Relaxed structures from a DFT study of Co (P63/mmc); in biaxial tension in (0001)

They can include metastable forms, forms that only their symmetry keeps from distorting, and reference structures, such as a clean host or a free molecule. Many lattices were held, and may come from another functional.

The crystal (Co, net moment 3.1 μB), relaxed in PBEsol with its biaxial tensile strain held at 0.8% and its other strains free:
{"group": "P6_3/mmc", "cell": {"a": 2.477, "c": 3.952}, "sites": [["Co", "2c", "1/3", "2/3", 0.25]]}

The crystal (Co, net moment 3.2 μB), relaxed in PBEsol with its biaxial tensile strain held at 2% and its other strains free:
{"group": "P6_3/mmc", "cell": {"a": 2.506, "c": 3.926}, "sites": [["Co", "2c", "1/3", "2/3", 0.25]]}

The crystal (Co, net moment 3.2 μB), relaxed in PBEsol with its biaxial tensile strain held at 4% and its other strains free:
{"group": "P6_3/mmc", "cell": {"a": 2.556, "c": 3.881}, "sites": [["Co", "2c", "1/3", "2/3", 0.25]]}

The crystal (Co, net moment 3.2 μB), relaxed in PBEsol with its biaxial tensile strain held at 6% and its other strains free:
{"group": "P6_3/mmc", "cell": {"a": 2.605, "c": 3.838}, "sites": [["Co", "2c", "1/3", "2/3", 0.25]]}

The crystal (Co, net moment 3.3 μB), relaxed in PBEsol with its biaxial tensile strain held at 8% and its other strains free:
{"group": "P6_3/mmc", "cell": {"a": 2.654, "c": 3.787}, "sites": [["Co", "2c", "1/3", "2/3", 0.25]]}

The crystal (Co, net moment 3.3 μB), relaxed in PBEsol with its biaxial tensile strain held at 10% and its other strains free:
{"group": "P6_3/mmc", "cell": {"a": 2.703, "c": 3.729}, "sites": [["Co", "2c", "1/3", "2/3", 0.25]]}

The crystal (Co, net moment 3.4 μB), relaxed in PBEsol with its biaxial tensile strain held at 14% and its other strains free:
{"group": "P6_3/mmc", "cell": {"a": 2.801, "c": 3.597}, "sites": [["Co", "2c", "1/3", "2/3", 0.25]]}

The crystal (Co, net moment 3.5 μB), relaxed in PBEsol with its biaxial tensile strain held at 16% and its other strains free:
{"group": "P6_3/mmc", "cell": {"a": 2.85, "c": 3.516}, "sites": [["Co", "2c", "1/3", "2/3", 0.25]]}

The crystal (Co, net moment 3.4 μB), relaxed in PBEsol with its biaxial tensile strain held at 12% and its other strains free:
{"group": "P6_3/mmc", "cell": {"a": 2.752, "c": 3.665}, "sites": [["Co", "2c", "1/3", "2/3", 0.25]]}

The crystal (Co, net moment 3.5 μB), relaxed in r2SCAN with its biaxial tensile strain held at 0.8% and its other strains free:
{"group": "P6_3/mmc", "cell": {"a": 2.489, "c": 3.995}, "sites": [["Co", "2c", "1/3", "2/3", 0.25]]}

The crystal (Co, net moment 3.5 μB), relaxed in r2SCAN with its biaxial tensile strain held at 2% and its other strains free:
{"group": "P6_3/mmc", "cell": {"a": 2.519, "c": 3.966}, "sites": [["Co", "2c", "1/3", "2/3", 0.25]]}

The crystal (Co, net moment 3.5 μB), relaxed in r2SCAN with its biaxial tensile strain held at 4% and its other strains free:
{"group": "P6_3/mmc", "cell": {"a": 2.568, "c": 3.918}, "sites": [["Co", "2c", "1/3", "2/3", 0.25]]}

The crystal (Co, net moment 3.6 μB), relaxed in r2SCAN with its biaxial tensile strain held at 6% and its other strains free:
{"group": "P6_3/mmc", "cell": {"a": 2.617, "c": 3.859}, "sites": [["Co", "2c", "1/3", "2/3", 0.25]]}

The crystal (Co, net moment 3.6 μB), relaxed in r2SCAN with its biaxial tensile strain held at 8% and its other strains free:
{"group": "P6_3/mmc", "cell": {"a": 2.667, "c": 3.795}, "sites": [["Co", "2c", "1/3", "2/3", 0.25]]}

The crystal (Co, net moment 3.7 μB), relaxed in r2SCAN with its biaxial tensile strain held at 10% and its other strains free:
{"group": "P6_3/mmc", "cell": {"a": 2.716, "c": 3.734}, "sites": [["Co", "2c", "1/3", "2/3", 0.25]]}

The crystal (Co, net moment 3.8 μB), relaxed in r2SCAN with its biaxial tensile strain held at 12% and its other strains free:
{"group": "P6_3/mmc", "cell": {"a": 2.766, "c": 3.669}, "sites": [["Co", "2c", "1/3", "2/3", 0.25]]}

The crystal (Co, net moment 3.8 μB), relaxed in r2SCAN with its biaxial tensile strain held at 14% and its other strains free:
{"group": "P6_3/mmc", "cell": {"a": 2.815, "c": 3.591}, "sites": [["Co", "2c", "1/3", "2/3", 0.25]]}

The crystal (Co, net moment 3.8 μB), relaxed in r2SCAN with its biaxial tensile strain held at 13% and its other strains free:
{"group": "P6_3/mmc", "cell": {"a": 2.79, "c": 3.632}, "sites": [["Co", "2c", "1/3", "2/3", 0.25]]}

The crystal (Co, net moment 3.8 μB), relaxed in r2SCAN with its biaxial tensile strain held at 11.14% and its other strains free:
{"group": "P6_3/mmc", "cell": {"a": 2.744, "c": 3.698}, "sites": [["Co", "2c", "1/3", "2/3", 0.25]]}

The crystal (Co, net moment 3.7 μB), relaxed in r2SCAN with its biaxial tensile strain held at 9% and its other strains free:
{"group": "P6_3/mmc", "cell": {"a": 2.692, "c": 3.765}, "sites": [["Co", "2c", "1/3", "2/3", 0.25]]}

The crystal (Co, net moment 3.7 μB), relaxed in r2SCAN with its biaxial tensile strain held at 8.5% and its other strains free:
{"group": "P6_3/mmc", "cell": {"a": 2.679, "c": 3.78}, "sites": [["Co", "2c", "1/3", "2/3", 0.25]]}

The crystal (Co, net moment 3.7 μB), relaxed in r2SCAN with its biaxial tensile strain held at 9.5% and its other strains free:
{"group": "P6_3/mmc", "cell": {"a": 2.704, "c": 3.75}, "sites": [["Co", "2c", "1/3", "2/3", 0.25]]}

The crystal (Co, net moment 3.7 μB), relaxed in r2SCAN with its biaxial tensile strain held at 10.57% and its other strains free:
{"group": "P6_3/mmc", "cell": {"a": 2.73, "c": 3.717}, "sites": [["Co", "2c", "1/3", "2/3", 0.25]]}

The crystal (Co, net moment 3.3 μB), relaxed in RPBE with its biaxial tensile strain held at 0.8% and its other strains free:
{"group": "P6_3/mmc", "cell": {"a": 2.536, "c": 4.053}, "sites": [["Co", "2c", "1/3", "2/3", 0.25]]}

The crystal (Co, net moment 3.3 μB), relaxed in RPBE with its biaxial tensile strain held at 2% and its other strains free:
{"group": "P6_3/mmc", "cell": {"a": 2.567, "c": 4.028}, "sites": [["Co", "2c", "1/3", "2/3", 0.25]]}

The crystal (Co, net moment 3.3 μB), relaxed in RPBE with its biaxial tensile strain held at 4% and its other strains free:
{"group": "P6_3/mmc", "cell": {"a": 2.617, "c": 3.985}, "sites": [["Co", "2c", "1/3", "2/3", 0.25]]}

The crystal (Co, net moment 3.4 μB), relaxed in RPBE with its biaxial tensile strain held at 6% and its other strains free:
{"group": "P6_3/mmc", "cell": {"a": 2.667, "c": 3.938}, "sites": [["Co", "2c", "1/3", "2/3", 0.25]]}

The crystal (Co, net moment 3.4 μB), relaxed in RPBE with its biaxial tensile strain held at 8% and its other strains free:
{"group": "P6_3/mmc", "cell": {"a": 2.718, "c": 3.885}, "sites": [["Co", "2c", "1/3", "2/3", 0.25]]}

The crystal (Co, net moment 3.5 μB), relaxed in RPBE with its biaxial tensile strain held at 10% and its other strains free:
{"group": "P6_3/mmc", "cell": {"a": 2.768, "c": 3.823}, "sites": [["Co", "2c", "1/3", "2/3", 0.25]]}

The crystal (Co, net moment 3.6 μB), relaxed in RPBE with its biaxial tensile strain held at 14% and its other strains free:
{"group": "P6_3/mmc", "cell": {"a": 2.869, "c": 3.688}, "sites": [["Co", "2c", "1/3", "2/3", 0.25]]}

The crystal (Co, net moment 3.6 μB), relaxed in RPBE with its biaxial tensile strain held at 16% and its other strains free:
{"group": "P6_3/mmc", "cell": {"a": 2.919, "c": 3.608}, "sites": [["Co", "2c", "1/3", "2/3", 0.25]]}

The crystal (Co, net moment 3.5 μB), relaxed in RPBE with its biaxial tensile strain held at 12% and its other strains free:
{"group": "P6_3/mmc", "cell": {"a": 2.818, "c": 3.759}, "sites": [["Co", "2c", "1/3", "2/3", 0.25]]}
